{"compound": "In2Se3", "space_group": "I41md", "method": "r²SCAN+rVV10", "valence-band separation Ev1 − Ev2 [eV]": 0.00}
{"compound": "triclinic Ca3Y3N5", "space_group": "P-1, No. 2", "method": "r2SCAN", "effective hole mass 14° away from the [111] direction [m0]": 0.57, "mh* (24° from a*) [m0]": 3.8, "hole effective mass along [01−1] [m0]": 4.1}
{"compound": "orthorhombic SrCu2GeS4", "space_group": "Pmn2_1, No. 31", "method": "r2SCAN", "unsigned quadrupole coupling constant (QCC) of Cu [MHz]": 13.6, "highest NQR transition frequency for Cu [MHz]": 6.96, "Vzz(Ge) [×10²¹ V/m²]": -1.30, "Ge-site field-gradient asymmetry parameter": 0.37, "unsigned quadrupole coupling constant (QCC) of Ge [MHz]": 6.14, "highest NQR transition frequency for Ge [MHz]": 1.01}
{"compound": "rhombohedral ScZr3F15", "space_group": "R-3c, No. 167", "method": "r2SCAN", "convex hull distance ΔE_hull [meV atom⁻¹]": 0.0, "cohesive energy [eV/atom]": 5.90, "mass density [g/cm3]": 4.29}
{"compound": "NiTcO2", "space_group": "C2/m", "method": "r²SCAN+U", "volume [Å3/atom]": 11.1}
{"compound": "cubic Tb4IrIn", "space_group": "F-43m, No. 216", "method": "r2SCAN", "average Tb Bader charge [e]": 1.03, "average Ir Bader charge [e]": -2.60, "average In Bader charge [e]": -1.47}
{"compound": "tetragonal SrEuCu2S2F2", "space_group": "P4mm, No. 99", "method": "r2SCAN", "convex hull distance ΔE_hull [meV atom⁻¹]": 38, "cohesive energy [eV/atom]": 4.71, "mass density [g/cm3]": 5.88}
{"compound": "orthorhombic nickel manganite", "space_group": "Imma, No. 74", "method": "r²SCAN+U", "shear modulus [GPa]": 56.9, "Young's modulus E [GPa]": 154, "Poisson's coefficient ν": 0.35, "mass density [g/cm3]": 5.21, "hydrostatic bulk modulus [GPa]": 175, "universal anisotropy factor AU": 0.91, "experiment": "NiMn2O4 (Fd-3m): bulk modulus = 206 GPa"}
{"compound": "orthorhombic MgCrVS4", "space_group": "Imma, No. 74", "method": "r²SCAN shifted to the HSE06 gap", "refractive index for 589 nm light polarised parallel to the a-axis": 2.55, "refractive index nb at 589 nm": 2.81, "nc(589 nm)": 2.92}
{"compound": "tetragonal Ni5Si3", "space_group": "I4cm, No. 108", "method": "r2SCAN", "real part of the relative permittivity at 633 nm": -0.56, "Im(ε) at 633 nm": 21}
{"compound": "Tl2Zn3RhF12", "space_group": "C2/m", "method": "HSE06", "largest sphere-integrated Rh moment magnitude [μ_B]": 0.62}
{"compound": "Mg2GaAs", "space_group": "Cm", "method": "r2SCAN", "per-atom electron population of the occupied Ga(4s) states": 1.1, "Ga 4s-band center vs. EF (occupied states) [eV]": -6.99, "per-atom electron population of the occupied Ga(4p) states": 2.6, "Ga 4p-band center vs. EF (occupied states) [eV]": -3.15, "per-atom electron population of the occupied As(4s) states": 1.8, "As 4s-band center vs. EF (occupied states) [eV]": -11.67}
{"compound": "triclinic Hf6RuN", "space_group": "P-1, No. 2", "method": "r2SCAN", "ρλ figure of merit along the worst transport axis [×10⁻¹⁶ Ω m²]": 34.8}
{"compound": "trigonal Ba3SrBi2O9", "space_group": "P-3m1, No. 164", "method": "r2SCAN", "nearest-neighbour Bi–O distance [Å]": 2.03, "nearest-neighbour Sr–O distance [Å]": 2.35, "nearest-neighbour Ba–O distance [Å]": 3.00}
{"compound": "Sr2InIrO6", "space_group": "C2/m", "method": "r2SCAN", "C11 [GPa]": 252, "C12 [GPa]": 95.5, "C13 [GPa]": 137, "C22 [GPa]": 239, "C23 [GPa]": 118, "C33 [GPa]": 241}
{"compound": "Zr4NiCuP2", "space_group": "Pm", "method": "r2SCAN", "plasma frequency [eV]": 3.15, "root-mean-square Fermi velocity [×10⁵ m/s]": 3.13, "figure of merit ρ0λ [×10⁻¹⁶ Ω m²]": 16.8, "smallest principal plasma frequency [eV]": 2.00, "plasma frequency along the direction where it is highest [eV]": 4.42, "resistivity–mean free path product along the best axis [×10⁻¹⁶ Ω m²]": 9.15}